| compound | symmetry | method | theoretical bandgap energy [eV] |
|---|---|---|---|
| Fe3Pt4Cu | P4/mmm | DFT (r2SCAN) | 0.00 |
| lithium tetracyanoborate (LiBC4N4) | #215 | DFT (r2SCAN) | 6.87 |